Computed values

HSE06 on r²SCAN geometries predicts that an O atom (bonded to 1 Ga and 3 Zn; 3.00 Å from the defect) at an O vacancy holding one H (charge +1; as H on metal; the missing O was bonded to 2 In and 2 Zn; nearest metals Zn at 2.0 Å, Zn at 2.0 Å, In at 2.1 Å, Zn at 3.2 Å and Ga at 3.3 Å) in a-InGaZnO$_4$ model prepared by cooling at 270 K/ps (remark: such values missed their lab check; a learned potential made the glass; includes a lasting rearrangement of the glass) has a quadrupole coupling C_Q of ¹⁷O of -3.60 MHz.